| Compound | Case | Theory | Calculated direct band gap [eV] | experiment |
|---|---|---|---|---|
| stannite HgCu<sub>2</sub>GeS<sub>4</sub> | uniaxial strain ∥ [100]: +2% | sX-LDA | 1.212 | unstrained HgCu2GeS4 (high-temperature orthorhombic, Pmn21): band gap 1.6 eV |